First-principles data

## H-substituted IrSi(011) (Si-terminated, one Si → H, site depth 1.5 Å), b<a<c, H to one side of the vacancy, vacancy creation included
rev-vdW-DF2 results
remark: this method missed its lab check on pure metals; reference state: a whole plane shifted sideways, so it may depend on the slab's size
segregation energy E<sub>seg</sub> with respect to the same type of site at a depth of 4.5 Å (negative if this site is favoured): -0.16 eV